First-principles data

* clean Ru(0001), reaction Ru(acac)2(CO)2 → Ru(acac)2(CO)* + CO* (Ru(acac)2(CO)2 = bis(acetylacetonato)dicarbonylruthenium), supercell area of 1.57 nm²: RPBE//r2SCAN+rVV10 (remark: r2SCAN+rVV10 missed its lab check on barriers) energy of the transition state with respect to the separated reactants 0.60 eV
* a-HfO<sub>2</sub> (6.7 OH/nm²), reaction O-[C3H9Si]* + Hf(NMe2)4 → O-Hf(NMe2)3* + [C3H9Si]NMe2 (Hf(NMe2)4 = tetrakis(dimethylamido)hafnium) at a full inhibitor layer of chlorotrimethylsilane (bound by SiMe3Cl + H* → SiC3H9* + HCl; 2.5 per nm²), supercell area of 1.19 nm²: optB88-vdW//r2SCAN+rVV10 (remark: not checked against measurements; an unconfirmed saddle; one patch of a glass that a learned potential made; other bonds change too) energy of the transition state with respect to the separated reactants 0.61 eV, E<sub>TS</sub> − E<sub>IS</sub>, with the adsorbed state as initial state (IS) 1.80 eV
* a-Al<sub>2</sub>O<sub>3</sub> (7.2 OH/nm²), reaction O-H* + MoCp2H2 → O-MoH2(C5H5)* + CpH (MoCp2H2 = bis(cyclopentadienyl)dihydridomolybdenum) at a full inhibitor layer of aniline (bound by aniline + OH* → C6H6N* + H2O; 4.5 per nm²), supercell area of 1.11 nm²: optB88-vdW//r2SCAN+rVV10 (remark: not checked against measurements; from a constrained structure, not a true saddle; one patch of a glass that a learned potential made; the slab has a lower form) energy of the transition state with respect to the separated reactants 7.26 eV, E<sub>TS</sub> − E<sub>IS</sub>, with the adsorbed state as initial state (IS) 7.91 eV, shift of the transition-state energy by the inhibitor, inhibited less uninhibited surface, each at its best site 6.94 eV
* clean Pt(111), reaction MoO2Cl2 → MoO2Cl* + Cl* at a full inhibitor layer of 3-hexyne (bound by hexyne → C6H9* + ½ H2; 3.0 per nm²), less one molecule per cell,, supercell area of 1.67 nm²: optB88-vdW//r2SCAN+rVV10 (remark: not checked against measurements; from a constrained structure, not a true saddle) energy of the transition state with respect to the separated reactants -1.04 eV, E<sub>TS</sub> − E<sub>IS</sub>, with the adsorbed state as initial state (IS) 0.18 eV, shift of the transition-state energy by the inhibitor, inhibited less uninhibited surface, each at its best site 0.06 eV
* NH<sub>2</sub>/NH-terminated amorphous Si<sub>3</sub>N<sub>4</sub> (4.3 NH<sub>2</sub>/nm², 4.3 NH/nm²), reaction [C4H7O2]* + Hf(NMe2)4 → NMe2* + [C4H7O2]Hf(NMe2)3 (Hf(NMe2)4 = tetrakis(dimethylamido)hafnium) at a full inhibitor layer of butanoic acid (bound by nPrCOOH + NH2* → C4H7O2* + NH3; 4.3 per nm²), less one molecule per cell,, supercell area of 1.16 nm²: HSE06-D3(BJ)//r2SCAN+rVV10 (remark: not checked against measurements; a higher saddle may lie on the way; its edge-sharing tetrahedra may be unusually reactive; one patch of a glass that a learned potential made; the slab has a lower form) energy of the transition state with respect to the separated reactants 2.37 eV, E<sub>TS</sub> − E<sub>IS</sub>, with the adsorbed state as initial state (IS) 3.11 eV
* bare W(110), reaction [C4H10O3P]* + MoOCl4 → Cl* + [C4H10O3P]MoOCl3* at a full inhibitor layer of butylphosphonic acid (bound by BuPO3H2 → PC4H10O3* + ½ H2; 5.4 per nm²), less one molecule per cell,, 1.48 nm² cell: optB88-vdW//r2SCAN+rVV10 (remark: not checked against measurements; from a constrained structure, not a true saddle; the reference layer relaxed to a lower form) energy of the transition state with respect to the separated reactants -1.45 eV
* clean Mo(110), reaction Ru(tmm)(CO)3 → C7H5O3Ru* + H* (by C-H scission; Ru(tmm)(CO)3 = tricarbonyl(trimethylenemethane)ruthenium) at a full inhibitor layer of acetylacetone (enol) (bound by Hacac → C5H7O2* + ½ H2; 3.3 per nm²), supercell area of 1.54 nm²: r2SCAN+rVV10 (remark: not checked against measurements) energy of the transition state with respect to the separated reactants 2.63 eV, E<sub>TS</sub> − E<sub>IS</sub>, with the adsorbed state as initial state (IS) 3.17 eV, shift of the transition-state energy by the inhibitor, inhibited less uninhibited surface, each at its best site 7.81 eV, reaction energy to the adsorbed products, relative to the separated reactants 1.75 eV
* a-SiO<sub>2</sub> (4.1 OH/nm²), reaction O-[C3H9Si]* + Hf(OiPr)4 → O-Hf(OiPr)3* + [C3H9Si]OiPr (Hf(OiPr)4 = tetraisopropoxohafnium) at a full inhibitor layer of (dimethylamino)trimethylsilane (bound by SiMe3(NMe2) + H* → SiC3H9* + C2H7N; 2.8 per nm²), supercell area of 1.45 nm²: ωB97M-V//r2SCAN+rVV10 (remark: not checked against measurements; an unconfirmed saddle; one patch of a glass that a learned potential made; the slab has a lower form) energy of the transition state with respect to the separated reactants 0.91 eV, E<sub>TS</sub> − E<sub>IS</sub>, with the adsorbed state as initial state (IS) 1.85 eV
* bare TiN(100) surface, reaction TiCl4 → TiCl3* + Cl* at a full inhibitor layer of acetylacetone (enol) (bound by Hacac → C5H7O2* + ½ H2; 3.4 per nm²), supercell area of 1.78 nm²: r2SCAN+rVV10 (remark: not checked against measurements) energy of the transition state with respect to the separated reactants 0.36 eV, shift of the transition-state energy by the inhibitor, inhibited less uninhibited surface, each at its best site 3.49 eV, reaction energy to the adsorbed products, relative to the separated reactants -0.34 eV
* boron-doped amorphous silica (4 B per 15 Si, Si<sub>30</sub>B<sub>8</sub>O<sub>72</sub> supercell), reaction B-O + H2O → B-OH + H-O of one molecule with one B-O bond, at one 1.36 Å bond between the attacked B (bonded to 3 O) and the leaving O (bonded to 1 B and 1 Si, bond angle 141°), selected for its low transition state: rev-vdW-DF2 on r2SCAN+rVV10 geometries (remark: barely checked against measurements; the glass is a bond-switching model; probably about 0.2 eV too low, to judge by coupled cluster on molecules) E<sub>TS</sub> (vs. free gas + empty glass) 0.33 eV, transition-state energy above the molecule's lowest state beside the bond 0.81 eV
* clean Cu(111), reaction Hf(NMe2)4 → C8H23HfN4* + H* (by C-H scission; Hf(NMe2)4 = tetrakis(dimethylamido)hafnium) at a full inhibitor layer of pivalic acid (bound by tBuCOOH → C5H9O2* + ½ H2; 3.4 per nm²), less one molecule per cell,, supercell area of 1.48 nm²: r2SCAN+rVV10 (remark: not checked against measurements; the inhibitors move aside, over an unknown barrier) energy of the transition state with respect to the separated reactants -0.28 eV, E<sub>TS</sub> − E<sub>IS</sub>, with the adsorbed state as initial state (IS) 1.55 eV